Computed values

- the gas-phase reaction CH3C(CH2)OH → CH3C(CH2)O + H: r2SCAN+rVV10//PBE0-D3(BJ) molar reaction enthalpy at 298 K 331.0 kJ mol⁻¹
- gas-phase reaction Ir(iPr-amd)(C2H4)2 + H2 → IrH(C2H4)2 + HiPr-amd, iPr-amd: N,N'-diisopropylacetamidinato: ωB97M(2)//PBE0-D3(BJ) (remark: not checked against measurements) enthalpy change of the reaction at 298 K 131.2 kJ mol⁻¹
- gas-phase reaction RhCl(cod) + H2 → RhH(cod) + HCl, cod: 1,5-cyclooctadiene: PBE0-D3(BJ) (remark: not checked against measurements) enthalpy change of the reaction at 298 K 126.4 kJ mol⁻¹, ΔS(298 K, 1 bar) for the reaction 26 J/(mol K)
- gas-phase ligand exchange TiCpCl3 + AlH3 → TiHCpCl2 + AlH2Cl: PW6B95-D3(BJ)//ωB97X-D3(BJ) (remark: not checked against measurements) ΔH of reaction at 298 K -9.7 kJ mol⁻¹
- gas-phase reaction AlF3 → AlF2 + F: ωB97M-V//PBE0-D3(BJ) (remark: not checked against measurements) molar reaction enthalpy at 298 K 644.4 kJ mol⁻¹
- gas-phase reaction InH2(OEt) → InH3 + MeCHO: ωB97M-V//PBE0-D3(BJ) (remark: not checked against measurements) enthalpy change of the reaction at 298 K 95.2 kJ mol⁻¹, ΔGr at 298 K and 1 bar 54 kJ mol⁻¹, ΔGr at 500 K and 1 bar 24 kJ mol⁻¹, ΔGr at 700 K and 1 bar -5 kJ mol⁻¹
- gas-phase reaction Zr(OMe)3(OiPr) → Zr(OH)(OMe)3 + propene: PBE0-D3(BJ) (remark: not checked against measurements) enthalpy change of the reaction at 298 K 78.2 kJ mol⁻¹, ΔS(298 K, 1 bar) for the reaction 191 J/(mol K)
- gas-phase reaction RuCpEt(CO)2 + NH3 → RuEt(NH2)(CO)2 + CpH: ωB97M(2)//PBE0-D3(BJ) (remark: not checked against measurements) enthalpy change of the reaction at 298 K 230.1 kJ mol⁻¹